Crystal	Symmetry	Functional	Result
Ni2ZnB	C2/m	r²SCAN	volume 9.9 Å³/atom
monoclinic Y4CS	P2/m	r²SCAN	plasma frequency 1.32 eV; rms Fermi velocity 2.08 ×10⁵ m/s; resistivity times mean free path 62.1 ×10⁻¹⁶ Ω m²; lowest plasma frequency 0.85 eV; highest plasma frequency 1.52 eV; resistivity times mean free path along best axis 48.0 ×10⁻¹⁶ Ω m²
La4AuGe3	Pmm2	r²SCAN	plasma frequency 1.90 eV; rms Fermi velocity 2.77 ×10⁵ m/s; resistivity times mean free path 41.1 ×10⁻¹⁶ Ω m²; lowest plasma frequency 1.29 eV; highest plasma frequency 2.41 eV; resistivity times mean free path along best axis 28.5 ×10⁻¹⁶ Ω m²
monoclinic Ra2Cu2NpSe5	C2/m	r2SCAN+rVV10	net magnetic moment 0.00 μB/atom
orthorhombic Mg(N3)2·6H2O	Fmmm	r2SCAN+rVV10	energy above hull 152 meV/atom; cohesive energy 3.82 eV/atom; density 1.55 g/cm³
trigonal AuAsTeO6	P-31c	r²SCAN	interband onset 0.58 eV; sunlight absorbed by an opaque piece 85 %; daylight through a 10 nm film 81 %; width of hyperbolic range 0.00 eV; mean interband ε2 from 800 to 2500 nm 1.7
triclinic CsNa2WBr8	P-1	HSE	computed least direct gap 1.29 eV
tetragonal LiCuPdCl6	P4_2nm	r²SCAN	mean electron effective mass 0.78 m_e
C13H19ClO3	P-1	r2SCAN+rVV10	field gradient Vzz (Cl) 32.8 ×10²¹ V/m²; field gradient's asymmetry (Cl) 0.02; quadrupole coupling size (Cl) 64.7 MHz; highest NQR line (Cl) 32.4 MHz
hexagonal U2Co3Si	P6_3/mmc	r²SCAN	sizes of spin moments (with spin-orbit coupling, U) 0.77 μB; sizes of spin moments (with spin-orbit coupling, Co) 0.47 μB
C12H10Cl3NO3S	P21/m	r2SCAN+rVV10 shifted to the HSE06 gap	refractive index at long wavelengths 1.77; electronic permittivity 3.14; refractive index at 589 nm 1.81; birefringence at long wavelengths 0.403; birefringence at 589 nm 0.453; Abbe number 25
Sc2Ti3Ga4	P21/c	r²SCAN	states at the Fermi level per eV per atom of its element (Sc 3d) 0.80; states at the Fermi level per eV per atom of its element (Ti 3d) 1.09; states at the Fermi level per eV per atom of its element (Ga 4s) 0.010; states at the Fermi level per eV per atom of its element (Ga 4p) 0.26